DFT results

With DFT-LDA, we obtain for a sheet of MoS2 (parallel-stacked bilayer with S in the hollow position) a calculated minimum direct band gap of 1.743 eV. With optB88-vdW, we obtain for a sheet of In2TeSe (two layers, parallel, Se over a hollow) a calculated minimum direct band gap of 0.796 eV. With DFT-LDA, we obtain for a sheet of SnS2 (2L, parallel orientation, S eclipsing S) a calculated minimum direct band gap of 1.564 eV. Calculations on a sheet of MoSe2 (double layer, interlayer rotation 180°, Se at the Mo top site) with LDA (VWN) yield a calculated minimum direct band gap of 1.520 eV.